Al4CdSb4S in No. 160 | r²SCAN+rVV10 and r²SCAN | strongest infrared line: 323 cm-1 | strongest infrared line's intensity: 1317 km/mol | total infrared intensity: 2861 km/mol | highest polar longitudinal frequency: 456 cm-1
CrON in C2/m | r²SCAN and PBEsol+U | strongest infrared line: 468 cm-1 | strongest infrared line's intensity: 706 km/mol | total infrared intensity: 1884 km/mol | highest polar longitudinal frequency: 644 cm-1
KBS2O8 in No. 130 | r²SCAN | strongest infrared line: 1017 cm-1 | strongest infrared line's intensity: 2495 km/mol | total infrared intensity: 7846 km/mol | highest polar longitudinal frequency: 1421 cm-1
AlYSr2S5 in No. 36 | r²SCAN | strongest infrared line: 210 cm-1 | strongest infrared line's intensity: 469 km/mol | total infrared intensity: 3810 km/mol | highest polar longitudinal frequency: 519 cm-1
ScCuSrSe3 in No. 11 | r²SCAN | strongest infrared line: 176 cm-1 | strongest infrared line's intensity: 727 km/mol | total infrared intensity: 1948 km/mol | highest polar longitudinal frequency: 283 cm-1
NbTl3Se4 in No. 217 | r²SCAN+rVV10 and r²SCAN | strongest infrared line: 63 cm-1 | strongest infrared line's intensity: 580 km/mol | total infrared intensity: 1114 km/mol | highest polar longitudinal frequency: 322 cm-1
BiSiTe3 in No. 162 | r²SCAN+rVV10 and r²SCAN | strongest infrared line: 79 cm-1 | strongest infrared line's intensity: 646 km/mol | total infrared intensity: 1391 km/mol | highest polar longitudinal frequency: 354 cm-1
Sr2LaTaN4 in Pmn21 | r²SCAN | strongest infrared line: 561 cm-1 | strongest infrared line's intensity: 2286 km/mol | total infrared intensity: 8917 km/mol | highest polar longitudinal frequency: 797 cm-1
CrSbSe3 in No. 62 | r²SCAN+rVV10 and PBEsol+U | strongest infrared line: 241 cm-1 | strongest infrared line's intensity: 263 km/mol | total infrared intensity: 1281 km/mol | highest polar longitudinal frequency: 282 cm-1
FeNiSe4 in No. 14 | r²SCAN and PBEsol+U | strongest infrared line: 283 cm-1 | strongest infrared line's intensity: 212 km/mol | total infrared intensity: 646 km/mol | highest polar longitudinal frequency: 295 cm-1
NbRhSr4O8 in No. 65 | r²SCAN | strongest infrared line: 650 cm-1 | strongest infrared line's intensity: 3013 km/mol | total infrared intensity: 14393 km/mol | highest polar longitudinal frequency: 781 cm-1
WMn3O6 in No. 148 | r²SCAN+U and HSE06 | strongest infrared line: 555 cm-1 | strongest infrared line's intensity: 2259 km/mol | total infrared intensity: 10895 km/mol | highest polar longitudinal frequency: 744 cm-1